First-principles data

* Ca9In4(101) surface (space group I4/m), 14.7 Å film: DFT-HSE06 (remark: doubtful: it includes the strain energy of another functional's geometry) surface energy per unit area 0.62 J/m²
* Al6Hf2ScZr (space group C2): DFT-PBEsol average DOS within approximately ±0.4 eV of the Fermi level 0.629 states/eV per atom, mixing energy relative to HfZrAl3 and HfScAl3 in the C2 structure 6.151 meV atom⁻¹
* MnAlSi (space group P4/nmm), (001) surface, 5.7 Å film: DFT (LDA) average DOS within approximately ±0.2 eV of the Fermi level 0.896 states/eV per atom, spin polarisation in the vicinity of the Fermi level -39.08 %, highest spin moment of any atom 1.472 μB
* CMo2(11-20) surface (space group R-3m), 8.9 Å film: DFT-HSE06 work function 3.96 eV [lab value: CMo2 (phase not stated): work function 4.74 eV]
* C5Nb4Ta (space group R-3m), neutral vacancy on the C sublattice (site 2 of 3), 40-atom cell, from the pure elements: PET-OMAD-S (machine-learned potential) defect formation energy -0.08 eV
* GeSi2Sn (space group R-3m), B-for-Si substitution (next to 3 Ge and 1 Sn), 1 in 16: r²SCAN+rVV10 average DOS within approximately ±0.4 eV of the Fermi level 0.096 states/eV per atom
* CuNi4Zr (space group F-43m), neutral Zr-on-Cu antisite, 24-atom cell, from the pure elements: SevenNet-0 (machine-learned potential) defect formation energy -0.67 eV
* Cu2IrMg (space group P4/mmm), neutral vacancy on the Ir sublattice, 32-atom cell: DFT-r2SCAN average outward displacement of the defect's nearest neighbors -0.012 Å, maximum host-atom displacement 0.078 Å
* CuO7Si2Sr2 (space group P-421m), In-for-Cu substitution, 1 in 4: DFT-PBEsol substitution energy E_sub -2.38 eV
* IrPd3Sc2Si4 (space group C222), In-for-Pd substitution (4-fold site), 1 in 9: DFT-r2SCAN average DOS within approximately ±0.4 eV of the Fermi level 0.413 states/eV per atom
* CGaHf2 (space group R-3m), neutral vacancy on the Ga sublattice, 28-atom cell, from the pure elements: r²SCAN+SOC (remark: doubtful: it includes the strain energy of another functional's geometry) defect formation energy 2.32 eV
* V3Au2 (space group I4/mmm), (110) surface, 6.5 Å film: DFT (LDA) (remark: doubtful: it includes the strain energy of another functional's geometry) surface energy per unit area 2.32 J/m²
* BaMnRhAsP (space group C2221): PBEsol+DMFT largest paramagnetic-state d-shell local moment at long times 0.942 μB, largest unscreened (instantaneous) d-shell local moment 2.229 μB, quasiparticle mass renormalisation 1.772
* CaO6TeZn2 (space group R3): DFT-r2SCAN ΔEf -1.86 eV/atom
* SrRuSn3 (space group I4mm): optB86b-vdW (remark: doubtful: it includes the strain energy of another functional's geometry) ΔEf -0.37 eV/atom
* CaAg2SnS4 (space group I-42m), (100) surface, 12.2 Å film: optB88-vdW (remark: doubtful: it includes the strain energy of another functional's geometry) surface energy per unit area 0.78 J/m²